{"compound": "hydroxylated monoclinic HfO2(-111), with 2.3 terminal OH and 2.3 bridging OH per nm²", "system": "surface O atom (bonded to 2 Hf; 0.7 Å below the adsorbate-free surface's top heavy atom) beside the adsorbed product of the step O-H* + (O)2Hf(C5H5)(NMe2)* → (O)3Hf(C5H5)* + HNMe2 (earlier: HfCp(NMe2)3 binds at O-H and loses NMe2 as HNMe2, then the grafted group loses NMe2 as HNMe2 to another O-H), coverage 0.76 per nm²", "method": "HSE06 ΔSCF on r2SCAN+rVV10 geometries", "remark": "its lab check passed, but had no case like this; the product may have lower forms", "core-level O 1s binding energy (from the vacuum level of the adsorbate-free surface, calibrated to one measured line) [eV]": 534.15, "core-level O 1s binding-energy shift (relative to the substrate's own line) [eV]": -1.05}
{"compound": "amorphous InGaZnO4 with 6.9 OH per nm²", "system": "surface O atom (bonded to Mo of the adsorbate; 1.9 Å above the adsorbate-free surface's top heavy atom) beside reacted MoF6 (turned into F6MoO (with O from the slab, on In and Zn)), coverage 0.86 per nm²", "method": "HSE06 ΔSCF on r2SCAN+rVV10 geometries", "remark": "its lab check passed, but had no case like this; one small patch, and a learned potential made the glass; the surface is metastable, as it has a lower form; other products may be lower; less sure, as electrons probably drifted into a level that the hole pulls down", "core-level O 1s binding energy (from the vacuum level of the adsorbate-free surface, calibrated to one measured line) [eV]": 537.16, "core-level O 1s binding-energy shift (relative to the substrate's own line) [eV]": 2.63}
{"compound": "α-cristobalite SiO2(101) with 4.9 single silanols per nm²", "system": "surface O atom (bonded to Si, and to Si of the adsorbate; level with the adsorbate-free surface's top heavy atom) beside the adsorbed product of the step O-H* + SiMe3(NC4H8) → O-SiMe2(NC4H8)* + CH4, coverage 0.61 per nm²", "method": "PBEsol ΔSCF on r2SCAN+rVV10 geometries", "remark": "its lab check passed, but had no case like this; the product may have lower forms", "core-level O 1s binding energy (from the vacuum level of the adsorbate-free surface, calibrated to one measured line) [eV]": 537.65, "core-level O 1s binding-energy shift (relative to the substrate's own line) [eV]": -0.29}
{"compound": "amorphous Al2O3 with 7.2 OH per nm²", "system": "surface O atom (bonded to H and 2 Al; donating an H bond to O; 2.5 Å below the adsorbate-free surface's top heavy atom) beside intact adsorbed Al(NMe2)3, coverage 0.90 per nm²", "method": "HSE06 ΔSCF on r2SCAN+rVV10 geometries", "remark": "its lab check passed, but had no case like this; one small patch, and a learned potential made the glass; the surface is metastable, as it has a lower form; at best metastable, as a reacted form is lower; a bond of the surface opens", "core-level O 1s binding energy (from the vacuum level of the adsorbate-free surface, calibrated to one measured line) [eV]": 538.03, "core-level O 1s binding-energy shift (relative to the substrate's own line) [eV]": 2.04}
{"compound": "bare Co(0001)", "system": "O atom (in C5O5W; bonded to C, and to Co of the surface; O-C 1.21 Å, O-surface Co 2.15 Å) of reacted W(CO)6 (split into C5O5W (on Co) and CO (on Co)), coverage 1.19 per nm²", "method": "r2SCAN ΔSCF on r2SCAN+rVV10 geometries", "remark": "its lab check passed, but had no case like this; other products may be lower", "core-level O 1s binding energy (from the Fermi level, calibrated to one measured line) [eV]": 531.38}
{"compound": "Si(100)-(2×1), with one OH and one H on each dimer, and every OH on the same side of the row", "system": "surface O atom (bonded to Si, and to Hf of the adsorbate; level with the adsorbate-free surface's top heavy atom; one of 2 alike) beside the adsorbed product of the step O-H* + O-HfCl3* → (O)2HfCl2* + HCl (earlier: HfCl4 binds at O-H and loses Cl as HCl), coverage 0.85 per nm²", "method": "r2SCAN ΔSCF on r2SCAN+rVV10 geometries", "remark": "its lab check passed, but had no case like this; the product may have lower forms", "core-level O 1s binding energy (from the vacuum level of the adsorbate-free surface, calibrated to one measured line) [eV]": 535.68}
{"compound": "bare r-TiO2(110) (rutile phase)", "system": "surface O atom (bonded to 2 Ti, and to Hf of the adsorbate; level with the adsorbate-free surface's top heavy atom; one of 2 alike) beside the adsorbed product of the step Hf(NMe2)4 → Hf(NMe2)3* + NMe2*, areal coverage of 0.87 per square nanometer", "method": "HSE06 ΔSCF on r2SCAN+rVV10 geometries", "remark": "its lab check passed, but had no case like this; the product may have lower forms", "core-level O 1s binding energy (from the vacuum level of the adsorbate-free surface, calibrated to one measured line) [eV]": 535.79, "core-level O 1s binding-energy shift (relative to the substrate's own line) [eV]": -0.35}
{"compound": "bare TiN (100) substrate", "system": "O atom (bonded to C, and to Ti of the surface; O-C 1.17 Å, O-surface Ti 2.46 Å; one of 3 alike) of intact adsorbed Mo(CO)6, areal coverage of 0.86 per square nanometer", "method": "RPBE ΔSCF on r2SCAN+rVV10 geometries", "remark": "its lab check passed, but had no case like this", "core-level O 1s binding energy (from the Fermi level, calibrated to one measured line) [eV]": 533.23}